compound	system	functional	remark	result
HBr adsorbate on a clean MgO(100) substrate	coverage 0.71 per nm², reacted: split into Br (on Mg) and H (on O), 1 Br-H bond opened	rev-vdW-DF2//r²SCAN+rVV10	not checked against measurements; other products may be lower	reactive chemisorption energy, gas-phase reference (negative = exothermic) -1.27 eV
InGaZnO4 in a low-density amorphous state at 4.75 g/cm³	O atom (neighbours Ga at 1.81 Å (which has 4 O), Zn at 1.99 Å (4 O), In at 2.04 Å (3 O); 2.85 Å from the defect) at an O vacancy holding one H (charge 0; as H on metal; the missing O was bonded to 2 In and 1 Ga; nearest metals Ga at 1.7 Å, In at 1.9 Å, Ga at 3.3 Å, In at 3.4 Å and Zn at 3.7 Å)	HSE06 on r²SCAN geometries	a learned potential made the glass; this form is never the stable one in HSE06	s-orbital spin population in the atom's PAW sphere 0.008 electrons; p contribution to the atom's net spin in its projector augmented-wave (PAW) sphere 0.072 electrons